Simulation summary

* Ir(111) with one fcc-bound O atom per four top-layer Ir atoms (2×2 periodicity), surface Ir atom (bonded to 9 Ir, and to C and Co of the adsorbate; 1.1 Å below the adsorbate-free surface's top heavy atom) beside reacted Co(CO)3(NO) (split into C2CoNO3 (on Ir) and CO (on Ir and O)), areal coverage of 0.98 per square nanometer: RPBE ΔSCF on r²SCAN+rVV10 geometries (remark: its lab check passed, but had no case like this; other products may be lower) core-level Ir 4f7/2 binding energy (from the Fermi level, calibrated to one measured line) 60.64 eV, core-level Ir 4f7/2 binding-energy shift (relative to the substrate's own line) -0.17 eV